DFT results

[TASK] H interstitial near the amorphous Al2O3/monolayer MoS2 interface, 0.1 Å into the monolayer MoS2 from interface 2, bonded to 1 O at charge +1, bonded to 1 Al at charge -1 (remark: one site in one model; shallow levels aren't counted; includes a wider rearrangement of the stack; its depth differs with its charge): charge state of lowest formation energy for EF from Ev to Ec of monolayer MoS2 = 1 e